amorphous Al2O3 with 7.2 OH per nm², reaction Mo(CO)6 → Mo(CO)5* + CO at a full inhibitor layer of pyridine (bound by pyridine → pyridine*; 0.9 per nm²), 1.11 nm² cell by r2SCAN+rVV10 (remark: not checked against measurements; one patch of a glass that a learned potential made; the slab has a lower form) => ΔE‡ relative to the separated reactants 0.17 eV, activation energy E_a referenced to the adsorbed state 1.06 eV, reaction energy from the separated reactants to the adsorbed products -0.42 eV, ΔE_rxn (separated reactants → separated products) -0.07 eV
methylated amorphous SiO₂ with 2.8 Si-CH₃/nm² and 1.4 OH/nm² (model of SiOCH), reaction [C4H12NSi]* + Ru(dmbd)(CO)3 → [C4H12NSi]Ru(dmbd)(CO)2* + CO (Ru(dmbd)(CO)3 = tricarbonyl(2,3-dimethylbutadiene)ruthenium) at a full inhibitor layer of bis(dimethylamino)dimethylsilane (bound by SiMe2(NMe2)2 + H* → SiC4H12N* + C2H7N; 0.7 per nm²), in-plane cell area 1.45 nm², pressure of the gas 10 Pa by transition-state theory on HSE06-D3(BJ)//r2SCAN+rVV10 (remark: not checked against measurements; an unconfirmed saddle; one patch of a glass that a learned potential made; the slab may have a lower form; with estimated vibrations) => lg(r_net / s⁻¹) per site, competing pathways excluded, T = 150 °C -18.4, lg(r_net / s⁻¹) per site, competing pathways excluded, T = 250 °C -15.4, lg(r_net / s⁻¹) per site, competing pathways excluded, T = 350 °C -13.3